Simulation summary

formula; space group; functional; magnetization M [μB/atom]
YTe5; Cmcm; r²SCAN+rVV10; 0.00
Ag2RhO2; P-3m1; DFT (r2SCAN); 0.00